Simulation summary

According to mBEEF, BeCdGeTe4 (I-4) has a ΔHf of -0.30 eV atom⁻¹.

According to MACE-MPA-0 (machine-learned potential), KCsGeCl6 (F-43m) has a ΔHf of -1.51 eV atom⁻¹.

At the DFT-PBEsol level, NbNaK2O4 (I-4) shows a ΔHf of -2.21 eV atom⁻¹.

At the r2SCAN+D3(BJ) level, CdSiGeO5 (C2/c) (remark: doubtful: it includes the strain energy of another functional's geometry) shows a ΔHf of -2.11 eV atom⁻¹.

At the r2SCAN+rVV10 level, ordered SnS0.5Se1.5 (P-3m1) shows a ΔHf of -0.48 eV atom⁻¹.

According to DFT-r2SCAN, Sn5Ge4Pb3 (P3m1) has a ΔHf of 0.15 eV atom⁻¹.

According to DFT-r2SCAN, InTi2 (P6_3/mmc) has a ΔHf of -0.19 eV atom⁻¹.

According to SOGGA, CdNa2Cl2Br2 (I4/mmm) has a ΔHf of -1.30 eV atom⁻¹.

According to MS2, GaCuTa4 (I422) (remark: doubtful: it includes the strain energy of another functional's geometry) has a ΔHf of -0.13 eV atom⁻¹.

According to LAK, W4TiTa3 (P4/mmm) has a ΔHf of 0.00 eV atom⁻¹.

At the DFT-r2SCAN level, InGaSbP (Cm) shows a ΔHf of -0.27 eV atom⁻¹.

At the DFT-r2SCAN level, KBeSb (P-6m2) shows a ΔHf of -0.35 eV atom⁻¹.

According to DFT (LDA), Nb10GaGe (C2/m) (remark: doubtful: it includes the strain energy of another functional's geometry) has a ΔHf of -0.14 eV atom⁻¹.

According to DFT-PBEsol, ZnIr2V (P4/mmm) has a ΔHf of -0.40 eV atom⁻¹.

At the r2SCAN-L level, Pb3SnRh2 (Pn-3m) shows a ΔHf of -0.12 eV atom⁻¹.

According to MACE-MPA-0 (machine-learned potential), ScAgZnAl (F-43m) has a ΔHf of -0.32 eV atom⁻¹.

According to DFT-PBEsol, Sn2NiAgPd (P3m1) has a ΔHf of -0.26 eV atom⁻¹.

According to DFT-HSE06, alpha-mercury(II) sulfide (remark: doubtful: it includes the strain energy of another functional's geometry) has a ΔHf of -0.22 eV atom⁻¹. When it is measured, the formation enthalpy is -58.2 kJ/mol (298 K, red form).

At the PET-OMat-S (machine-learned potential) level, Zn3CdSe2Te2 (R3m) shows a ΔHf of -0.53 eV atom⁻¹.

At the MACE-MPA-0 (machine-learned potential) level, Mo2YB6 (P6/mmm) shows a ΔHf of -0.43 eV atom⁻¹.

According to N12, CdGa2S4 (P-42m) has a ΔHf of -0.65 eV atom⁻¹.

At the DFT-PBEsol level, Ag7Si (Fm-3m) shows a ΔHf of 0.06 eV atom⁻¹.

According to MACE-MPA-0 (machine-learned potential), Re3FeTiSc (R3m) has a ΔHf of -0.22 eV atom⁻¹.

At the DFT-PBEsol level, PbO2 (Pnma) shows a ΔHf of -0.84 eV atom⁻¹. When PbO2 (rutile, P42/mnm) is measured, the formation enthalpy is -277 kJ/mol (298 K).